Simulation summary

1. VCo2B4 (Immm, No. 71): DFT-r2SCAN elongation of the equilibrium shape 1.04, flatness of the equilibrium shape 1.01, mean surface energy of the equilibrium shape 2.67 J/m², formation energy of a 5 nm particle -0.342 eV per atom, sphericity of the equilibrium shape 0.90
2. Pt3Si (Pnma): DFT-r2SCAN density 17.17 g/cm³, energy above competing phases 72 meV/atom, cohesive energy 5.96 eV/atom, states at Fermi level 0.23 per eV per atom; vs observed: density = 17.19 g/cm³ (β, CFe3 type)